First-principles data

Task: estimate the HSE06 ΔSCF on r2SCAN geometries result for the nearest metal to an H on metal at interstitial H (charge -1) in InGaZnO$_{4}$ (amorphous) (remark: not checked against measurements; a learned potential made the glass; without the cell's charged background, about 0.2 eV higher per unit of positive charge; some sites aren't minima in HSE06; some sites include a lasting rearrangement of the glass; most sites probably have a lower form).
Answer: core-level Ga 2p binding-energy shift (relative to its element's mean in the defect-free film, mean over 17 sites where that is Ga) -0.20 eV, core-level Ga 2p binding-energy shift (relative to its element's mean in the defect-free film, lowest of 17 sites where that is Ga) -0.52 eV, core-level Ga 2p binding-energy shift (relative to its element's mean in the defect-free film, highest of 17 sites where that is Ga) 0.50 eV, core-level Ga 2p binding-energy shift (relative to its element's mean in the defect-free film, mean over the 8 sites where it's bonded to 3 O and 1 H) -0.08 eV and core-level Ga 2p binding-energy shift (relative to its element's mean in the defect-free film, mean over the 7 sites where it's bonded to 4 O and 1 H) -0.26 eV